DFT results

Calculations on AgAl in P-6m2 ((0001) plane strained biaxially by -0.8%) with EAM (force field) (remark: doubtful: it relaxed to a cell whose proportions differ from the given one's by over 8%) yield an energy relative to the unstrained cell of 1.463 meV/atom and a mean in-plane stress, positive in tension of -1.781 GPa.